DFT results

- an isolated pair of neutral La and Pb atoms, lowest electronic state found, spin-unrestricted: scalar-relativistic r²SCAN expectation value of S² (2.6 Å apart) 0.81